Simulation summary

Ga$_2$AlAs$_3$ [I$\bar{4}$m2, no. 119], (001) in-plane biaxial strain of +2.4% by PET-OMat-S (machine-learned potential) → energy relative to the unstrained cell 8.603 meV/atom, mean in-plane stress, positive in tension 2.335 GPa
tetragonal LaNaK$_2$F$_6$ [No. 87], +0.75% equibiaxial strain in (001) by SevenNet-l3i5 (machine-learned potential) → energy relative to the unstrained cell 0.283 meV/atom, mean in-plane stress, positive in tension 0.326 GPa
Cr$_2$NiAu [P4/mmm, no. 123], uniaxial strain ε = +2.4% along [110] by HSE (remark: doubtful) → energy relative to the unstrained cell 2.163 meV/atom, uniaxial stress, positive in tension 2.006 GPa
Sn$_3$Ge$_7$Si$_2$ [Cm, no. 8], (010) in-plane biaxial strain of +1% by PET-OMat-S (machine-learned potential) → energy relative to the unstrained cell 1.742 meV/atom, mean in-plane stress, positive in tension 1.061 GPa
In$_2$ZrSe$_3$ [P2$_1$/m, no. 11], (010) in-plane biaxial strain of -1.2% by r2SCAN+rVV10 → energy relative to the unstrained cell 1.572 meV/atom, mean in-plane stress, positive in tension -0.750 GPa
MnPt$_3$Ni$_4$ [P4/mmm, no. 123], (001) in-plane biaxial strain of +0.5% by GGA-PBEsol (remark: not the ground state) → energy relative to the unstrained cell 0.363 meV/atom, mean in-plane stress, positive in tension 1.003 GPa
B8 aluminum arsenide, uniaxial strain ε = -2% along [0001] by MACE-MPA-0 (machine-learned potential) → energy relative to the unstrained cell 2.539 meV/atom, uniaxial stress, positive in tension -2.157 GPa
Sc6WO12 [R-3], +1.2% biaxial strain in the (0001) plane by r²SCAN → energy relative to the unstrained cell 2.951 meV/atom, mean in-plane stress, positive in tension 3.734 GPa
GeSb$_2$Te$_4$ (GST124) [R3m, no. 160], +2.4% strain along the [11$\bar{2}$0] axis, no transverse cell relaxation by r2SCAN+rVV10 → energy relative to the unstrained cell 3.820 meV/atom, uniaxial stress, positive in tension 1.619 GPa
Cs$_6$TeSO$_8$F$_2$ [F$\bar{4}$3m, no. 216], (111) in-plane biaxial strain of -3% by r²SCAN → energy relative to the unstrained cell 7.297 meV/atom, mean in-plane stress, positive in tension -1.467 GPa
A15 Nb$_3$Au, (111) biaxial strain, ε$_∥$ = +3%, ε$_⊥$ = 0 by MACE-MPA-0 (machine-learned potential) → energy relative to the unstrained cell 31.08 meV/atom, mean in-plane stress, positive in tension 8.657 GPa
TaNbI6Br2 [C2], +1.5% uniaxial strain along [010], other dimensions held by rVV10 → energy relative to the unstrained cell 1.559 meV/atom, uniaxial stress, positive in tension 0.942 GPa
ordered Sn$_{0.1875}$Ge$_{0.75}$Si$_{0.0625}$ [R3m, no. 160], (0001) in-plane biaxial strain of +1.6% by r2SCAN+rVV10 (remark: doubtful) → energy relative to the unstrained cell 5.699 meV/atom
La$_2$Al$_2$Pb$_3$Ge [P3m1, no. 156], uniaxial strain ε = -0.8% along [11$\bar{2}$0] by PET-OMAD-S (machine-learned potential) → energy relative to the unstrained cell 0.056 meV/atom, uniaxial stress, positive in tension -0.164 GPa
Pu4As3P [Pm-3m], +0.5% biaxial strain in the (001) plane by CHGNet 0.3.0 (machine-learned potential) → energy relative to the unstrained cell 0.378 meV/atom, mean in-plane stress, positive in tension 0.509 GPa
tetragonal lanthanum vanadate, uniaxial strain ε = -2% along [100] by SOGGA → energy relative to the unstrained cell 3.717 meV/atom, uniaxial stress, positive in tension -3.850 GPa